Calculated properties

## slab model of the orthorhombic Pbcn HfO2 (111) surface (free-standing, 5 cation layers), indices based on a 4.9 × 5.7 × 5.2 Å unit cell, +3% in-plane biaxial strain, no adsorbates
one-shot HSE06 on r²SCAN+rVV10 orbitals and geometries results
remark: not checked against measurements; the k-mesh can miss a band edge
ionisation energy (mean of both faces): 7.61 eV
electron affinity (mean of both faces): 2.06 eV
calculated band gap (counting any surface states): 5.56 eV